We ran N12 on the RbCdInCl6(11-20) surface (P312) (6.7 Å film) and found that its electron affinity is 3.99 eV.

We ran DFT (PBEsol) on a (001) film of CaSn2Te3 (about 13 Å thick ({110} on the underlying cubic axes)) and found that its electron affinity is 4.57 eV.

When the (11-20) surface of CsCaInBr6 (P312) (7.2 Å film) is calculated with hybrid DFT (HSE06), the electron affinity is 3.89 eV.

We ran HISS on the BaAg2GeS4(010) surface (I222) (10.3 Å film) and found that its electron affinity is 3.59 eV.